epsilon-TaN [P-62m], (10-10)-oriented surface, 16.5-Å-thick slab; DFT (PBEsol); work function φ: 4.44 eV [observed: TaN (phase not stated): work function 4.3 eV (film, approximate, gate metal)]
KSnAs [P63mc], (10-10)-oriented surface, 14.2-Å-thick slab; DFT (PBEsol) (remark: doubtful: the cells may differ in a second way, such as a distortion that only some of them made, so their differences needn't come from the stated change); work function φ: 3.48 eV
hexagonal MoP, (11-20)-oriented surface, 8.0-Å-thick slab; r²SCAN+rVV10; work function φ: 4.60 eV
MnP-type PdGe, (0 1 0)-oriented surface, 5.3-Å-thick slab; DFT (PBE); work function φ: 4.48 eV
hexagonal Ni3Sn, (0001)-oriented surface, 10.5-Å-thick slab; r2SCAN meta-GGA; work function φ: 4.77 eV
TiCo2Al [P4/mmm], (1 1 0)-oriented surface, 6.2-Å-thick slab; DFT (PBEsol); work function φ: 4.70 eV
TiBr3, sheet; DFT (PBE); work function φ: 4.97 eV
ordered TiGa0.5Al0.5 [P4/mmm], (1 1 0)-oriented surface, 4.0-Å-thick slab; DFT (PBE); work function φ: 3.98 eV
WTiTe2Se2, 2D slab; WC; work function φ: 4.96 eV
B2 CoFe [Pm-3m], (110) surface, 11.9 Å film; r2SCAN meta-GGA; work function φ: 4.94 eV
ordered PtS0.5Te0.5 [R3m], 2D slab, 2-layer stack; PBE+D3(BJ) (remark: doubtful); work function φ: 4.59 eV
cubic YSn3, (1 1 1)-oriented surface, 5.4-Å-thick slab; r2SCAN meta-GGA (remark: doubtful); work function φ: 3.97 eV
HfVN2 [P-6m2], (11-20)-oriented surface, 5.9-Å-thick slab; DFT (PBEsol); work function φ: 3.76 eV
rock-salt InAs [Fm-3m], (001) surface, 11.3 Å film; rSCAN; work function φ: 4.71 eV [observed: InAs (F-43m): work function 4.55 eV (300 K, photoelectric emission)]
TaCu [R-3m], (10-10)-oriented surface, 6.4-Å-thick slab; DFT (PBEsol); work function φ: 4.67 eV
HfZrSi2 [P21/m], (010) surface, 7.6 Å film; RPBE; work function φ: 3.46 eV